DFT results

RPBE on r2SCAN geometries run on niobium subnitride [P3̄1m], tungsten at the niobium position (WNb) (remark: not checked against measurements) finished: solution energy (against bulk W and bulk Nb) = 1.24 eV
r2SCAN on r2SCAN+rVV10 geometries run on densified amorphous SiO2, one He atom, at one cell's lowest site, centred 2.76 Å from the nearest atom of the undisturbed glass, closest contact He to O 2.78 Å (remark: not checked against measurements; the glass is a bond-switching model) finished: solution energy (from the free gas, negative if bound) = 0.02 eV